Hg$_{5}$Mg$_{2}$S$_{7}$ (space group R3m), shear strain of +3% between the [0001] and [1$\bar{1}$00] directions / DFT-HSE06 / calculated band gap: 1.0 eV